Computed values

At the PBEsol on HSE06 geometries level, interstitial N in β-Si3N4 [P63/m] (charge -2, spin 1/2, about C1 symmetry) (remark: this charge is never the stable one) shows a net spin magnetization summed over all N sites of 0.97 electrons and a net spin magnetization summed over all Si sites of 0.03 electrons.